First-principles data

Crystal & System & Functional & Remark & Harmonic frequency ω [1/cm] \\
\hline
SiO2(101) (α-cristobalite, 4.9 single silanols/nm²) & band of the Si-O stretch of O bonded to Si and Zr (one mode per cell) at the reacting site before the step Zr-O-H* + HfCl4 → Zr-O-HfCl3* + HCl (earlier: ZrCl4 binds at O-H and loses Cl as HCl, then H2O replaces the grafted group's Cl with OH, releasing HCl (three times)), simulation cell of 1.6 nm² & DFT (PBEsol) & such values missed their lab check in r2SCAN+rVV10 & 1010 \\